Computed values

[optB88-vdW//rev-vdW-DF2] the reaction Al(N(CH3)2)3* → Al(N(CH3)2)2* + N(CH3)2* on Al/Ni-terminated NiAl(110) precovered with 1.2 iPr-dad per nm², 1.64 nm² cell, iPr-dad: 1,4-diisopropyl-1,4-diazabutadiene (remark: the same calculation in rev-vdW-DF2 missed its lab check on clean surfaces' barriers): activation energy from the adsorbed reactant = 0.96 eV, difference in gas-referenced transition-state energy between the covered and clean surfaces (covered − clean) = 0.66 eV
[r2SCAN+rVV10//rev-vdW-DF2] reaction IrCp(CO)2* → IrCp(CO)* + CO* on Ir(211) precovered with 7.7 CO per nm², cell cross-section 1.82 nm^2 (remark: the same calculation in rev-vdW-DF2 missed its lab check on clean surfaces' barriers; an adsorbate's ring lies on the surface, and has nearly left its metal; an adsorbed state may be short-lived): activation energy from the adsorbed reactant = 0.06 eV
[rev-vdW-DF2] the reaction CHCCHCCHO* → CHCCHCCO* + H* on Rh(100) (remark: this method missed its lab check): activation energy from the adsorbed reactant = 0.88 eV
[RPBE//rev-vdW-DF2] N₂H₄* → 2 NH₂* on acac-precovered Ru(101̄5) (1.8 acac/nm²), 1.69 nm² cell, acac: acetylacetonate: activation energy from the adsorbed reactant = 0.38 eV, reverse barrier referenced to the products adsorbed separately = 2.16 eV